{"compound": "diamond cubic Si", "space_group": "Fd3̄m", "system": "substitutional Cd impurity, charge -1, spin 1/2, about Cs symmetry, nucleus: Si with 4 Si at 2.35 to 2.36 Å, 6.07 Å from the atom with the most spin, mean of 2 alike", "method": "PBEsol on HSE06 geometries", "remark": "sensitive to the k-mesh; the isotropic part lacks core polarization", "isotropic ²⁹Si hyperfine coupling a [MHz]": -8.50, "axial ²⁹Si hyperfine coupling b (A∥ = a + 2b) [MHz]": -3.47}
{"compound": "wurtzite GaN with Be on 6.25% of the cation sites and compensating vacancies on 2.08% of the N sites", "system": "0 GPa, Ga₄₅Be₃N₄₇ quasirandom supercell, single configuration", "method": "LDA", "remark": "the same calculation in HSE06 missed its lab check", "computed band gap (counting any defect levels) [eV]": 1.1}
{"compound": "a-Al₂O₃ (7.2 OH/nm²)", "system": "reaction O-H* + IMe → O* and (IMe·H)* (IMe = 1,3-dimethylimidazol-2-ylidene), 1.11 nm² surface unit cell, gas-phase pressure of 10 Pa", "method": "transition-state theory on rev-vdW-DF2//r2SCAN+rVV10", "remark": "this method missed its lab check on sticking probabilities; no saddle was found; one patch of a glass that a learned potential made; the slab has a lower form", "log10 of the forward rate per site in s⁻¹, ignoring the reverse reaction (250 °C)": 4.4}
{"compound": "EI fragmentation Zn(NH₂)₂ + e⁻ → [NH₂]⁺ + Zn(NH₂) + 2e⁻ (gas phase)", "method": "r2SCAN-D4//ωB97X-D3(BJ)", "remark": "not checked against measurements", "thermochemical threshold energy at 0 K [eV]": 14.52}
{"compound": "amorphous SiO2 with 4.1 OH per nm²", "system": "reaction O-H* + HfCp(OMe)3 → O-Hf(C5H5)(OMe)2* + MeOH (HfCp(OMe)3 = (cyclopentadienyl)trimethoxohafnium) at a full inhibitor layer of (dimethylamino)trimethylsilane (bound by SiMe3(NMe2) + H* → SiC3H9* + C2H7N; 2.8 per nm²), 1.45 nm² cell", "method": "HSE06-D3(BJ)//r2SCAN+rVV10", "remark": "not checked against measurements; one patch of a glass that a learned potential made; the slab has a lower form", "transition-state energy (relative to the separated reactants) [eV]": 0.76, "activation barrier (from the adsorbed state) [eV]": 1.52, "shift of the transition-state energy by the inhibitor (inhibited less uninhibited surface, each at its best site) [eV]": 1.92, "reaction energy (from the separated reactants to the adsorbed products) [eV]": 0.65, "reaction energy (from the separated reactants to the separated products) [eV]": 0.81}
{"compound": "amorphous In-Ga-Zn oxide (In:Ga:Zn = 5:1:6)", "system": "In atom (bonded to 5 O at 2.06 to 2.38 Å), defect-free, quenched sample 2", "method": "r2SCAN with semicore states", "remark": "such values missed their lab check, which had only other elements; a learned potential made the glass", "quadrupole coupling C_Q of ¹¹⁵In [MHz]": -330}
{"compound": "2H-WS2 (P63/mmc) with P on 1.56% of the S sites (5.7×10²⁰ cm⁻³)", "system": "bulk layered crystal, periodic array of neutral dopants, at the undoped r2SCAN+rVV10 lattice, no spin-orbit coupling", "method": "HSE06 on r2SCAN+rVV10 geometries", "remark": "not checked against measurements", "dopant scattering potential for holes (rms matrix element times cell volume, between states 0.57 Å⁻¹ apart and 0.52 eV from the band edge) [eV Å³]": 130}
{"compound": "O-site N dopant in amorphous InGaZnO (In/Ga/Zn = 1/1/4)", "system": "O site originally coordinated by two Ga (1.84, 1.88 Å) and two Zn (2.02, 2.25 Å), Fermi level at the CBM, relative to ½N₂ and ½O₂", "method": "r2SCAN", "remark": "a learned potential made the glass; not checked against measurements, and a related check on crystals missed; one site in one model; includes a lasting rearrangement of the glass", "formation energy (charge -1) [eV]": 3.95}
{"compound": "ordered Hf₀.₅Zr₀.₅O₂", "space_group": "P2₁", "system": "Ta on the Hf site, atomically ordered alloy", "method": "DD-RSH-CAM", "remark": "this method missed its lab check on levels", "zero phonon line (hole capture at charge 0) [eV]": 5.29, "relaxation energy (hole capture at charge 0) [eV]": 0.98, "mean phonon energy (hole capture at charge 0) [meV]": 79, "lower bound on the Huang Rhys factor (hole capture at charge 0)": 12.5, "classical barrier to nonradiative capture (hole capture at charge 0) [eV]": 4.73, "emission peak if radiative (hole capture at charge 0) [eV]": 4.31}
{"compound": "SiBCN (amorphous, 8 at% H, model formula Si₂₈B₂₄N₅₄C₈H₁₀)", "system": "reaction Si-C + NH3 → Si-NH2 + H-C of one molecule with one Si-C bond, for one representative 1.88 Å Si–C bond, attacked Si coordinated by 3 N and 1 C, leaving C by 1 B and 3 Si, at 77°, 99° and 115° to the breaking bond", "method": "rev-vdW-DF2 on r2SCAN+rVV10 geometries", "remark": "the same calculation in r2SCAN+rVV10 missed its lab check on reaction energies; the glass is a bond-switching model; this glass's gap and easiest reactions may be those of defects; counted from a lower form of the glass", "reaction energy (from the free gas and the empty glass, negative if favourable) [eV]": 0.10}
{"compound": "clean AlN(0001̄) 2x2, Al adatom model", "system": "neutral Ga atom on Al's site, 1.00 nm² supercell", "method": "r2SCAN+rVV10", "Bader charge of the Ga atom (in an adatom's place) [e]": 1.34, "Bader charge of the Ga atom (in the second atomic layer) [e]": 1.70, "Bader charge of the Ga atom (in the fourth atomic layer) [e]": 1.65, "Bader charge of the Ga atom (in the sixth atomic layer) [e]": 1.66}
{"compound": "entrance complex for the HfCl₃ + CH₃Cl abstraction channel of the gas-phase HfCl₄ + CH₃ reaction", "system": "doublet state", "method": "ωB97X-D3(BJ)", "entropy at 298 K and 1 bar relative to the separated reactants [J/(mol K)]": -119.5, "Hf-C distance (additional bond between the two reactants) [Å]": 2.89, "Hf-C Mayer bond order (additional bond between the two reactants)": 0.27, "total Hirshfeld charge on the first reactant's atoms [e]": -0.12, "net spin population on the first reactant's atoms": 0.17}
{"compound": "the aqueous cleavage of the Si-Si bond of SiH(GeH3)2-SiH3 (a cluster model of SiGe) by HF2⁻", "system": "3 further explicit waters, etchant at 1 mol/L, associative path", "method": "ωB97M-V/C-PCM//B3LYP-D4", "remark": "this method missed its lab check", "Gibbs energy barrier at 25 °C (largest rise from the reactants or any minimum reached first) [kJ/mol]": 115.5, "log10 of the Eyring rate per bond in s⁻¹ (25 °C, 1 mol/L of etchant)": -7.4}
{"compound": "amorphous Si₃N₄ film surface with NH₂ and NH site densities of 4.3 and 4.3 nm⁻², respectively", "system": "reaction N-H* + Ru(tmm)(CO)3 → N-Ru(CO)3(tmm·H)* (Ru(tmm)(CO)3 = tricarbonyl(trimethylenemethane)ruthenium) at a full inhibitor layer of acetic acid (bound by AcOH + NH2* → C2H3O2* + NH3; 4.3 per nm²), less one molecule per cell,, 1.16 nm² surface unit cell, gas-phase pressure of 10 Pa", "method": "transition-state theory on HSE06-D3(BJ)//r2SCAN+rVV10", "remark": "not checked against measurements; from a constrained structure, not a true saddle; its edge-sharing tetrahedra may be unusually reactive; one patch of a glass that a learned potential made; the slab has a lower form; the true top may be higher; with estimated vibrations", "log10 of the rate constant of the reaction from the adsorbed state in s⁻¹ (250 °C)": -1.9}
{"compound": "Σ57 (227)[1-10] symmetric tilt grain boundary in CsCl-type RuAl", "method": "r2SCAN", "shortest Al-Al distance [Å]": 2.63, "shortest Al-Ru distance [Å]": 2.36, "shortest Ru-Ru distance [Å]": 2.52}
{"compound": "the reaction Co(CH2CHCH2)(CO)2* → Co(CH2CHCH2)(CO)* + CO* on Si-terminated CoSi2(111)", "method": "RPBE//rev-vdW-DF2", "remark": "this method puts whole depositions too far uphill", "reaction energy (each species adsorbed separately) [eV]": -1.18}
{"compound": "reaction Rh(acac)(cod)* → Rh(CH3C(O)CHC(CH2)O)(cod)* + H* on Rh(111) precovered with 2.5 CH3 per nm²", "system": "1.57 nm² cell, acac: acetylacetonate, cod: 1,5-cyclooctadiene", "method": "rev-vdW-DF2", "remark": "this method missed its lab check on clean surfaces' barriers; the search may have missed a lower arrangement of the layer; any barrier to entering the layer is left out", "energy of the transition state relative to the gas-phase reactant [eV]": -2.02}
{"compound": "gaseous CClI2", "system": "name: chlorodiiodomethyl radical", "method": "CCSD(T)//ωB97X-D3(BJ)", "adiabatic ionization energy [eV]": 7.61}
{"compound": "Cl at the Σ9 (114)[11̄0] symmetric tilt boundary in body-centred cubic Mo", "system": "solute coverage 1.19 atoms/nm²", "method": "PBEsol", "remark": "the same calculation in r2SCAN missed its lab check", "segregation energy from its most stable site in bulk Mo (negative if bound) (most stable site) [eV]": -2.32}
{"compound": "surface Si vacancy on Sc/Si-terminated ScSi(001) (CrB structure)", "system": "unreconstructed surface", "method": "PBEsol + transition-state theory with r2SCAN vibrations", "remark": "the same calculation in r2SCAN missed its lab check on pure metals' adatoms", "log10 of the defect's own diffusion coefficient in cm²/s at 300 °C (along [100])": -14.7, "log10 of the surface mass-transport diffusivity δD in cm³/s at 100 °C (along [100], stoichiometric crystal)": -40.9, "log10 of the surface mass-transport diffusivity δD in cm³/s at 300 °C (along [100], stoichiometric crystal)": -30.0, "log10 of the surface mass-transport diffusivity δD in cm³/s at 400 °C (along [100], stoichiometric crystal)": -27.0}
{"compound": "bare TiN(100) versus amorphous SiO2 with 4.1 OH per nm²", "system": "initial uptake of (1-ethyl-1,4-cyclohexadiene)(ethylbenzene)ruthenium after the inhibitor (dimethylamino)trimethylsilane (100 Pa; a layer with a one-molecule gap in each cell wherever it stays), precursor at 10 Pa", "method": "transition-state theory on optB88-vdW//r2SCAN+rVV10 (no better than guessing on published processes)", "remark": "r2SCAN+rVV10 missed its lab check on sticking probabilities; first steps on ideal surfaces, not a film's selectivity; one patch of a glass that a learned potential made; the limits are for a further step that takes 1 s or no time; the reference surface relaxed to a lower form; the slab has a lower form; this approach missed its lab check on selectivity; uptake on SiO2 is rough; uptake on TiN(100) may be too low", "lower limit of log10 of the uptake rate on TiN(100) over that on SiO2 (150 °C)": 0.6, "lower limit of log10 of the uptake rate on TiN(100) over that on SiO2 (250 °C)": 0.7, "upper limit of log10 of the uptake rate on TiN(100) over that on SiO2 (150 °C)": 16.3, "upper limit of log10 of the uptake rate on TiN(100) over that on SiO2 (250 °C)": 11.4}
{"compound": "I atom adsorbed on the N/Ti-terminated (100) surface of TiN", "method": "rev-vdW-DF2", "zero-point energy change on adsorption [eV]": 0.01, "net Bader charge on the adsorbate [e]": -0.62, "work function change on adsorption (one adsorbate per 1.07 nm²) [eV]": 1.18, "highest harmonic wavenumber of the adsorbate [cm-1]": 108}
{"compound": "interstitial O in amorphous In-Zn oxide (In:Zn = 5:1)", "system": "at a site where it rests at charge 0 as a peroxide ion, with O bonded to In at 2.16 Å, In at 2.24 Å, and O bonded to In at 2.16 Å, In at 2.28 Å", "method": "HSE06 (relaxed in HSE06)", "remark": "a learned potential made the glass; not checked against measurements, and a related check on crystals missed; one site in one model; includes a lasting rearrangement of the glass", "transition level below conduction band (0/-1) [eV]": -0.02, "transition level below conduction band (-1/-2) [eV]": 0.80, "transition level above valence band (0/-2) [eV]": 1.44, "transition level above valence band (0/-1) [eV]": 1.85, "transition level above valence band (-1/-2) [eV]": 1.03}
{"compound": "isolated neutral Na–Al diatomic system", "system": "ΔE = E_pair − ΣE_atom, lowest electronic state identified", "method": "scalar-relativistic CCSD(T)", "remark": "not checked against measurements", "interaction energy (2.4 Å apart) [eV]": -0.031, "interaction energy (2.6 Å apart) [eV]": -0.450}
{"compound": "amorphous TiO2 with 4.1 OH per nm²", "system": "reaction O-H* + Ru(EtCp)2 → O-Ru(EtCp)* + EtCpH (Ru(EtCp)2 = bis(ethylcyclopentadienyl)ruthenium) at a full inhibitor layer of butylphosphonic acid (bound by BuPO3H2 + OH* → PC4H10O3* + H2O; 3.4 per nm²), 1.46 nm² cell", "method": "HSE06-D3(BJ)//r2SCAN+rVV10", "remark": "not checked against measurements; from a constrained structure, not a true saddle; its electronic state is in doubt; one patch of a glass that a learned potential made", "transition-state energy (relative to the separated reactants) [eV]": 7.89, "activation barrier (from the adsorbed state) [eV]": 8.80, "shift of the transition-state energy by the inhibitor (inhibited less uninhibited surface, each at its best site) [eV]": 7.55}
{"compound": "organosilicate glass (SiCOH) with two methyl groups to three Si (modelled as Si27C18O45H54)", "system": "reaction Si-O + CH3OH → Si-OCH3 + H-O of one molecule with one Si-O bond, lowest found in a search over such bonds", "method": "PBE0-D3(BJ) on r2SCAN+rVV10 geometries", "remark": "the same calculation in r2SCAN+rVV10 missed its lab check on reaction energies; the glass is a bond-switching model", "reaction energy (from the free gas and the empty glass, negative if favourable) [eV]": -0.51}
{"compound": "Cu", "space_group": "Fm3̄m", "system": "free-standing 1.77 nm thick (110) film, 14-layer slab at 300 K, current in the [11̄0] direction", "method": "RPBE on rescaled r2SCAN geometries", "remark": "not checked against measurements", "ballistic conductance per width [G₀/nm]": 26.5, "ballistic conductance per cross-sectional area [×10¹⁵ S/m²]": 1.13, "ratio to the bulk's ballistic conductance per area": 1.01, "ratio to the bulk's conductivity (at the same constant relaxation time)": 0.956}
{"compound": "a-Zn₂SiO₄", "system": "reaction Si-O + H2O → Si-OH + H-O of one molecule with one Si-O bond, for cleavage of one typical Si–O bond of length 1.62 Å, Si center bound to 4 O, departing O bound to 1 Si and 2 Zn, angles at O of 120° and 141° to the bond", "method": "r2SCAN+rVV10", "remark": "barely checked against measurements; a learned potential made the glass; other bonds change too; probably about 0.2 eV too low, to judge by coupled cluster on molecules; the search is unsure in glasses with a metal; the highest of 2 saddles; includes the molecule's move from another atom, where it may react more easily; the attacked bond doesn't fully break", "activation barrier (from the molecule's lowest state beside the bond) [eV]": 0.55}
{"compound": "ZnTe", "space_group": "F4̄3m", "system": "Ca on Zn's site at the coherent twin boundary on (111), rotational twin, charge state 0", "method": "r2SCAN", "Bader charge of Ca (on the site nearest the fault plane) [e]": 1.45, "distance from Ca to its nearest atom (on the site nearest the fault plane) [Å]": 2.959, "Bader charge of Ca (far from the fault) [e]": 1.45, "distance from Ca to its nearest atom (far from the fault) [Å]": 2.957, "relaxation volume (far from the fault) [Å³]": 27.1}
{"compound": "cristobalite-like GeSe₂", "space_group": "I4̄2d", "system": "Fe on the Ge site", "method": "DD-RSH-CAM", "distance from the Fe atom to its nearest neighbour, Se (charge +1) [Å]": 2.40, "displacement of the Fe atom from the lattice site (charge +1) [Å]": 0.16, "distance from the Fe atom to its nearest neighbour, Se (charge 0) [Å]": 2.39, "displacement of the Fe atom from the lattice site (charge 0) [Å]": 0.05, "distance from the Fe atom to its nearest neighbour, Se (charge -1) [Å]": 2.41, "displacement of the Fe atom from the lattice site (charge -1) [Å]": 0.01}
{"compound": "amorphous InGaZnO_x (In/Ga/Zn molar ratio 3/2/1)", "system": "Ga atom (bonded to 5 O; 2.35 Å from the defect) at interstitial H (charge -1; as a hydroxyl; nearest metals Ga at 2.3 Å, Zn at 2.5 Å, Ga at 2.6 Å, In at 2.8 Å and In at 2.8 Å)", "method": "LAK on r2SCAN geometries", "remark": "such values missed their lab check; a learned potential made the glass; metals trap two of the electrons, and in HSE06 such forms are almost never as stable as charge +1; includes a lasting rearrangement of the glass", "quadrupole coupling C_Q of ⁷¹Ga [MHz]": -4.6}
{"compound": "isolated neutral K–In diatomic system", "system": "head-on impact, CM-frame energies, lowest electronic state obtained", "method": "scalar-relativistic LDA", "remark": "not checked against measurements", "distance of closest approach (at 1000 eV) [Å]": 0.593, "distance of closest approach (at 3000 eV) [Å]": 0.4021}